{"compound": "gamma-GaSe", "system": "nanosheet, 2-layer-thick film", "method": "DFT-LDA", "electron affinity [eV]": 4.1, "experiment": "GaSe (phase not stated): electron affinity = 3.35 eV"}
{"compound": "CdI2-type HfS₂", "system": "nanosheet, 5-layer-thick film", "method": "vdW-DF-cx", "electron affinity [eV]": 5.3}
{"compound": "trigonal Mg₆SeTe₅", "space_group": "P3̄m1", "system": "(101̄0) facet, 10.7 Å slab", "method": "GGA-PBEsol", "electron affinity [eV]": 4.7}
{"compound": "trigonal Hf₂ZrSe₆", "space_group": "P3̄1m", "system": "nanosheet, 3-layer-thick film", "method": "HSE06@PBE", "electron affinity [eV]": 4.8}
{"compound": "GeTe", "system": "(112̄0)-oriented slab, approximately 10 Å thick, with Sn on the outermost Ge sites", "method": "DFT-LDA", "electron affinity [eV]": 4.4}
{"compound": "trigonal BaTaSbO₆", "space_group": "P312", "system": "(112̄0) facet, 5.4 Å slab", "method": "GGA-PBEsol", "electron affinity [eV]": 3.8}
{"compound": "monoclinic In₃GaP₂As₂", "space_group": "Cm", "system": "(010) facet, 6.2 Å slab", "method": "GGA-PBEsol", "electron affinity [eV]": 4.7}
{"compound": "zincblende BN", "system": "(110) facet, 7.7 Å slab", "method": "HSE06@PBE", "electron affinity [eV]": 3.6, "experiment": "BN (cubic, F-43m): electron affinity = -0.3 eV"}
{"compound": "AlBN₂", "system": "(112̄0)-oriented slab, approx. thickness: 9 Å, orientation: {110} (parent cubic basis), substitution: P for outermost N", "method": "PBE+D3(BJ)", "electron affinity [eV]": 3.6}
{"compound": "rock-salt ScN", "space_group": "Fm-3m", "system": "(001) surface, 6.7 Å film", "method": "GGA-PBE", "electron affinity [eV]": 3.4}
{"compound": "orthorhombic ScGaAlN₃", "space_group": "Imm2", "system": "(010) facet, 6.6 Å slab", "method": "HSEsol", "electron affinity [eV]": 2.1}
{"compound": "MgSe", "system": "(112̄0)-oriented slab, approximately 8 Å thick, with S on the outermost Se sites", "method": "HSE", "electron affinity [eV]": 2.9}
{"compound": "trigonal GaAl₂P₃", "space_group": "P3m1", "system": "(112̄0) facet, 5.8 Å slab", "method": "GGA-PBEsol", "electron affinity [eV]": 5.2}
{"compound": "trigonal Al₂InGa₃Sb₆", "space_group": "P31m", "system": "(101̄0) facet, 19.7 Å slab", "method": "GGA-PBEsol", "electron affinity [eV]": 4.0}
{"compound": "cubic CaF₂", "system": "(111) facet, 9.6 Å slab", "method": "WC", "electron affinity [eV]": 1.4}
{"compound": "2H-SiC", "space_group": "P6₃mc", "system": "(101̄0) facet, H-terminated 21.4 Å slab", "method": "HSE06@PBE", "electron affinity [eV]": 2.1}
{"compound": "rocksalt CaO", "system": "(001) facet, 14.5 Å slab", "method": "GGA-PBE", "electron affinity [eV]": 1.1, "experiment": "CaO (Fm-3m): electron affinity = 1 eV"}
{"compound": "Bi2In2As3Br3", "system": "neutral As-on-In antisite (next to 1 As and 5 Br) in a sheet, 20-atom cell", "method": "DFT-LDA", "remark": "doubtful", "electron affinity [eV]": 5.2}
{"compound": "Sb₂TeS₂", "system": "nanosheet", "method": "r²SCAN", "electron affinity [eV]": 4.3}
{"compound": "rocksalt SnTe", "system": "(001) facet, 6.3 Å slab", "method": "GGA-PBEsol", "electron affinity [eV]": 3.4, "experiment": "SnTe (cubic, Fm-3m): electron affinity = 4.5 eV (298 K)"}
{"compound": "monoclinic Cd₃ZnSe₂Te₂", "space_group": "Cm", "system": "(010) facet, 11.1 Å slab", "method": "GGA-PBE", "electron affinity [eV]": 4.2}
{"compound": "BC8 C", "system": "(001) facet, H-terminated 4.5 Å slab", "method": "PBE0@PBE", "electron affinity [eV]": 0.6}
{"compound": "Si2CN4", "space_group": "Aea2", "system": "(100) surface, 8.3 Å film", "method": "PBE0@PBE", "electron affinity [eV]": 2.0}
{"compound": "layered LiMoO₂", "space_group": "R3̄m", "system": "(112̄0) facet, 5.5 Å slab", "method": "revPBE", "electron affinity [eV]": 3.0}